At the r²SCAN level, Y4NiAg3 in P4/mmm shows a bulk elastic modulus of 76 GPa.

At the r2SCAN+U level, CuCo2F9 in C2 shows a bulk elastic modulus of 104 GPa.

At the r²SCAN level, InTi4S8 in F-43m shows a bulk elastic modulus of 66 GPa.

At the r2SCAN+rVV10 level, C12H12CdO6 in C2/c shows a bulk elastic modulus of 17 GPa.

At the r²SCAN level, Au6GaSn in R-3 shows a bulk elastic modulus of 106 GPa.

According to r²SCAN, IrCuIn4 in P4/mmm has a bulk elastic modulus of 92 GPa.

At the r²SCAN level, Sr2Rh2P in C2/c shows a bulk elastic modulus of 64 GPa.

According to r²SCAN, Sn2Si2O7 in P-1 has a bulk elastic modulus of 102 GPa.

At the r²SCAN level, Ni2RhPt in I-4m2 shows a bulk elastic modulus of 236 GPa.

At the r2SCAN+U level, MgIn6WO12 in P-1 shows a bulk elastic modulus of 163 GPa.

According to r²SCAN, RhPtCuZn in F-43m has a bulk elastic modulus of 206 GPa.

According to r²SCAN, BaCuS2 in P4/nmm has a bulk elastic modulus of 59 GPa.

According to r²SCAN, LaIrSi in P213 has a bulk elastic modulus of 118 GPa.

At the r²SCAN level, WPt12In3 in P4/mmm shows a bulk elastic modulus of 230 GPa.

At the r²SCAN level, RhPd4 in R-3m shows a bulk elastic modulus of 190 GPa.

According to r²SCAN, Ir3Zn5 in I4/mmm has a bulk elastic modulus of 195 GPa.